1. monoclinic FePSe (P2<sub>1</sub>/c), neutral iron vacancy defect (VFe), 48-atom host supercell: hybrid DFT (HSE06) calculated width of the largest electronic gap close to E<sub>F</sub> 0.789 eV